DFT results

Crystal & System & Theory & Result \\
\hline
gaseous BaF2 & name: barium difluoride & ωB97X-D3(BJ) & Ba-F distance (center to ligand) 2.223 Å; F-Ba-F angle 122 degrees \\
gaseous BaF⁺ & singlet, cation of: barium monofluoride & ωB97X-D3(BJ) & Ba-F distance 2.085 Å \\